compound	space group	functional	V/N [Å³/atom]
Ir5NbTi2	Pbam	r2SCAN	15.0
CdH5K3	I4/mcm	r2SCAN	18.7
EuNiSbH	P3m1	r2SCAN	18.0
BiCoO5Sn	C2/c	r2SCAN+U	13.3
BiF5Rb2	Pnma	r2SCAN	18.6
Ag2Cl5Li2	Ima2	r2SCAN	23.4
Pd6PtTi	P4/mmm	r2SCAN	14.9
Au2CoF8	P2_1/c	r2SCAN+U	14.0